Relaxed structures from a DFT study of these cases:
- MoCl5 adsorbed on Si(100)-(2×1), with one NH2 and one H on each dimer, and every NH2 on the same side of the row
- the reaction N-H* + MoCl5 → N-MoCl4* + HCl on Si(100)-(2×1), with one NH2 and one H on each dimer, and every NH2 on the same side of the row
- the reaction Si-H* + MoCl5 → Si-Cl* + MoHCl4 on Si(100)-(2×1), with one NH2 and one H on each dimer, and every NH2 on the same side of the row
- the reaction MoCl5 → MoCl5* (in which the surface's Si-Si bond parts) on Si(100)-(2×1), with one NH2 and one H on each dimer, and every NH2 on the same side of the row

They can include metastable forms and reference structures, such as a clean host or a free molecule. Learned potentials proposed many of the starting structures, and made any amorphous part.

A slab (ClH27N4Si56), relaxed in r2SCAN+rVV10 with the first 32 atoms held:
88
Lattice="10.8715 0 0 0 10.8715 0 0 0 30" pbc="T T F"
H 0.806 0.806 6.005
H 6.239 0.804 6
H 1.912 1.912 6.005
H 7.35 1.914 6
H 3.524 3.524 6.005
H 8.957 3.522 6
H 4.63 4.63 6.005
H 10.068 4.632 6
H 0.804 6.239 6
H 6.242 6.242 6.005
H 7.348 7.348 6.005
H 1.914 7.35 6
H 3.522 8.957 6
H 8.959 8.959 6.005
H 4.632 10.068 6
H 10.066 10.066 6.005
Si 0 0 6.928
Si 5.436 0 6.928
Si 2.718 2.718 6.928
Si 8.154 2.718 6.928
Si 0 5.436 6.928
Si 5.436 5.436 6.928
Si 2.718 8.154 6.928
Si 8.154 8.154 6.928
Si 4.077 1.359 8.287
Si 9.513 1.359 8.287
Si 1.359 4.077 8.287
Si 6.795 4.077 8.287
Si 4.077 6.795 8.287
Si 9.513 6.795 8.287
Si 1.359 9.513 8.287
Si 6.795 9.513 8.287
Si 8.132 0.022 9.643
Si 5.459 2.698 9.644
Si 10.851 2.74 9.642
Si 8.171 5.414 9.644
Si 2.694 5.461 9.645
Si 0.024 8.132 9.643
Si 5.412 8.175 9.644
Si 2.741 10.846 9.642
Si 1.359 1.354 10.917
Si 4.08 4.083 10.92
Si 6.79 6.794 10.927
Si 9.514 9.513 10.919
Si 6.794 1.357 11.079
Si 9.514 4.079 11.075
Si 1.363 6.802 11.085
Si 4.073 9.507 11.081
Si 2.728 2.71 12.227
Si 8.16 8.15 12.236
Si 0.002 10.87 12.241
Si 5.424 5.443 12.255
Si 8.167 2.708 12.47
Si 0.001 5.439 12.472
Si 2.723 8.153 12.497
Si 5.442 10.855 12.473
Si 9.6 1.292 13.731
Si 4.009 1.413 13.716
Si 1.438 4.004 13.697
Si 6.741 4.144 13.709
Si 9.45 6.872 13.728
Si 6.886 9.444 13.722
Si 1.283 9.588 13.735
Si 4.155 6.736 13.769
Si 2.206 0.516 14.945
Si 4.918 3.241 14.88
Si 7.657 5.934 14.933
Si 0.518 2.245 14.964
Si 3.184 4.945 14.958
Si 5.98 7.666 14.98
Si 10.357 8.669 14.953
Si 8.662 10.395 14.975
H 2.587 0.143 16.343
H 8.029 5.554 16.334
H 10.731 8.29 16.35
N 2.601 5.34 16.539
N 8.326 0.027 16.607
N 0.225 2.774 16.602
N 5.761 8.162 16.637
H 7.783 0.878 16.702
H 10.497 3.585 16.702
H 5.127 8.93 16.817
Cl 5.458 2.721 16.855
H 2.061 4.616 17
H 10.772 2.057 17.24
H 3.23 5.778 17.197
H 7.917 10.189 17.202
H 5.638 7.447 17.339

A slab (Cl4H27MoN4Si56, net moment 1 μB), relaxed in r2SCAN+rVV10 with the first 32 atoms held:
92
Lattice="10.8715 0 0 0 10.8715 0 0 0 30" pbc="T T F"
H 0.806 0.806 6.005
H 6.239 0.804 6
H 1.912 1.912 6.005
H 7.35 1.914 6
H 3.524 3.524 6.005
H 8.957 3.522 6
H 4.63 4.63 6.005
H 10.068 4.632 6
H 0.804 6.239 6
H 6.242 6.242 6.005
H 7.348 7.348 6.005
H 1.914 7.35 6
H 3.522 8.957 6
H 8.959 8.959 6.005
H 4.632 10.068 6
H 10.066 10.066 6.005
Si 0 0 6.928
Si 5.436 0 6.928
Si 2.718 2.718 6.928
Si 8.154 2.718 6.928
Si 0 5.436 6.928
Si 5.436 5.436 6.928
Si 2.718 8.154 6.928
Si 8.154 8.154 6.928
Si 4.077 1.359 8.287
Si 9.513 1.359 8.287
Si 1.359 4.077 8.287
Si 6.795 4.077 8.287
Si 4.077 6.795 8.287
Si 9.513 6.795 8.287
Si 1.359 9.513 8.287
Si 6.795 9.513 8.287
Si 5.465 2.695 9.642
Si 8.176 5.407 9.643
Si 2.694 5.464 9.648
Si 0.023 8.137 9.647
Si 5.41 8.176 9.648
Si 2.732 10.85 9.646
Si 8.135 0.023 9.651
Si 10.847 2.739 9.651
Si 1.348 1.351 10.932
Si 4.086 4.083 10.908
Si 6.793 6.787 10.913
Si 9.519 9.518 10.931
Si 6.803 1.363 11.085
Si 9.508 4.073 11.086
Si 1.358 6.803 11.085
Si 4.067 9.514 11.08
Si 2.744 2.706 12.213
Si 5.443 5.43 12.245
Si 8.164 8.13 12.224
Si 10.87 10.869 12.282
Si 8.159 2.715 12.513
Si 10.869 5.437 12.483
Si 2.713 8.163 12.506
Si 5.436 10.869 12.474
Si 4.02 1.439 13.717
Si 1.456 3.998 13.672
Si 6.714 4.146 13.747
Si 4.15 6.717 13.722
Si 9.451 6.876 13.737
Si 6.868 9.421 13.678
Si 9.564 1.266 13.78
Si 1.279 9.584 13.78
Si 0.532 2.225 14.946
Si 2.246 0.517 14.967
Si 4.913 3.23 14.963
Si 3.195 4.953 14.974
Si 7.657 5.939 14.954
Si 5.957 7.649 14.973
Si 10.34 8.666 14.992
Si 8.579 10.352 15.01
H 2.723 0.172 16.335
H 5.288 2.839 16.354
H 0.052 4.028 16.393
H 8.027 5.574 16.357
H 10.713 8.22 16.364
N 0.149 3.015 16.482
N 2.64 5.546 16.489
N 7.815 10.794 16.482
N 5.64 8.142 16.606
H 4.872 8.761 16.821
H 7.13 10.138 16.839
H 3.107 6.326 16.926
H 8.362 0.32 17.236
H 2.197 4.96 17.185
H 5.834 7.518 17.375
Cl 0.07 0.233 17.567
Mo 0.074 2.488 18.306
Cl 0.023 4.762 18.873
Cl 2.144 2.23 19.191
Cl 8.853 2.182 19.152

A slab (Cl5H28MoN4Si56, net moment 1 μB), relaxed in r2SCAN+rVV10 with the first 32 atoms held:
94
Lattice="10.8715 0 0 0 10.8715 0 0 0 30" pbc="T T F"
H 0.806 0.806 6.005
H 6.239 0.804 6
H 1.912 1.912 6.005
H 7.35 1.914 6
H 3.524 3.524 6.005
H 8.957 3.522 6
H 4.63 4.63 6.005
H 10.068 4.632 6
H 0.804 6.239 6
H 6.242 6.242 6.005
H 7.348 7.348 6.005
H 1.914 7.35 6
H 3.522 8.957 6
H 8.959 8.959 6.005
H 4.632 10.068 6
H 10.066 10.066 6.005
Si 0 0 6.928
Si 5.436 0 6.928
Si 2.718 2.718 6.928
Si 8.154 2.718 6.928
Si 0 5.436 6.928
Si 5.436 5.436 6.928
Si 2.718 8.154 6.928
Si 8.154 8.154 6.928
Si 4.077 1.359 8.287
Si 9.513 1.359 8.287
Si 1.359 4.077 8.287
Si 6.795 4.077 8.287
Si 4.077 6.795 8.287
Si 9.513 6.795 8.287
Si 1.359 9.513 8.287
Si 6.795 9.513 8.287
Si 8.136 0.025 9.644
Si 5.468 2.702 9.641
Si 10.845 2.737 9.645
Si 8.169 5.405 9.644
Si 2.696 5.462 9.642
Si 0.026 8.139 9.643
Si 5.41 8.174 9.644
Si 2.732 10.844 9.643
Si 1.344 1.345 10.922
Si 4.096 4.094 10.911
Si 6.778 6.778 10.92
Si 9.526 9.526 10.925
Si 6.815 1.376 11.081
Si 9.497 4.061 11.085
Si 1.361 6.802 11.08
Si 4.067 9.507 11.079
Si 2.748 2.7 12.181
Si 8.175 8.125 12.196
Si 10.849 0.022 12.289
Si 5.426 5.441 12.282
Si 5.44 0.013 12.439
Si 10.864 5.428 12.449
Si 8.152 2.721 12.533
Si 2.717 8.149 12.501
Si 1.455 3.992 13.626
Si 6.86 9.42 13.633
Si 4.017 1.433 13.693
Si 9.437 6.845 13.71
Si 1.287 9.589 13.746
Si 9.576 1.312 13.843
Si 6.715 4.16 13.779
Si 4.134 6.731 13.793
Si 2.268 0.492 14.946
Si 0.592 2.228 14.931
Si 10.378 8.609 14.944
Si 8.654 10.279 14.879
Si 4.908 3.216 14.954
Si 3.174 4.889 14.958
Si 7.651 5.962 14.967
Si 5.974 7.687 14.952
H 2.728 0.147 16.321
H 10.693 8.213 16.348
Cl 8.348 2.705 16.426
H 5.213 2.827 16.363
H 8.015 5.682 16.384
N 0.436 2.926 16.522
N 2.542 5.055 16.591
N 5.786 8.303 16.599
N 7.961 10.494 16.602
H 7.592 0.578 16.712
H 1.148 3.675 16.704
H 1.923 5.831 16.793
H 4.949 8.849 16.773
H 7.236 9.782 16.8
H 5.866 7.611 17.335
H 8.741 10.447 17.28
H 3.179 4.93 17.368
Cl 10.797 0.243 17.515
Mo 10.284 2.654 18.086
Cl 9.849 4.869 18.572
Cl 8.667 1.675 19.427
Cl 1.137 2.645 19.592

A slab (H28N4Si56), relaxed in r2SCAN+rVV10 with the first 32 atoms held:
88
Lattice="10.8715 0 0 0 10.8715 0 0 0 30" pbc="T T F"
H 0.806 0.806 6.006
H 6.239 0.804 6
H 1.912 1.912 6.006
H 7.35 1.914 6
H 3.524 3.524 6.006
H 8.957 3.522 6
H 4.63 4.63 6.006
H 10.068 4.632 6
H 0.804 6.239 6
H 6.242 6.242 6.006
H 7.348 7.348 6.006
H 1.914 7.35 6
H 3.522 8.957 6
H 8.959 8.959 6.006
H 4.632 10.068 6
H 10.066 10.066 6.006
Si 0 0 6.928
Si 5.436 0 6.928
Si 2.718 2.718 6.928
Si 8.154 2.718 6.928
Si 0 5.436 6.928
Si 5.436 5.436 6.928
Si 2.718 8.154 6.928
Si 8.154 8.154 6.928
Si 4.077 1.359 8.287
Si 9.513 1.359 8.287
Si 1.359 4.077 8.287
Si 6.795 4.077 8.287
Si 4.077 6.795 8.287
Si 9.513 6.795 8.287
Si 1.359 9.513 8.287
Si 6.795 9.513 8.287
Si 8.127 0.026 9.642
Si 5.453 2.697 9.64
Si 10.857 2.736 9.644
Si 8.17 5.417 9.627
Si 2.697 5.457 9.643
Si 0.031 8.125 9.638
Si 5.41 8.18 9.647
Si 2.735 10.859 9.667
Si 4.099 4.1 10.921
Si 6.802 6.796 10.909
Si 9.526 9.516 10.899
Si 1.375 1.401 10.968
Si 9.485 4.057 11.048
Si 6.775 1.354 11.077
Si 1.366 6.79 11.084
Si 4.064 9.497 11.101
Si 5.458 5.444 12.239
Si 8.164 8.16 12.21
Si 0.015 10.855 12.233
Si 2.769 2.78 12.296
Si 10.82 5.436 12.426
Si 5.416 0.004 12.487
Si 8.139 2.707 12.468
Si 2.743 8.098 12.52
Si 9.515 1.209 13.694
Si 1.253 3.922 13.684
Si 6.727 4.142 13.721
Si 9.426 6.867 13.709
Si 6.873 9.436 13.689
Si 1.291 9.555 13.723
Si 4.02 1.462 13.774
Si 4.186 6.653 13.77
Si 2.201 0.487 14.928
Si 0.413 2.094 14.91
Si 7.643 5.947 14.928
Si 5.96 7.685 14.934
Si 10.352 8.651 14.932
Si 4.974 3.236 15.015
Si 8.622 10.336 14.968
N 1.849 4.83 15.197
H 1.407 5.75 15.211
Si 3.7 5.213 15.623
H 1.43 4.313 15.99
H 2.532 0.144 16.349
H 5.56 2.67 16.276
H 8.049 5.573 16.321
H 10.735 8.252 16.325
N 0.187 2.745 16.532
N 5.666 8.238 16.563
H 5.223 9.145 16.641
N 8.294 10.837 16.601
H 7.783 0.832 16.71
H 10.171 3.203 16.703
H 5.171 7.581 17.157
H 7.875 10.131 17.195
H 0.354 2.096 17.29
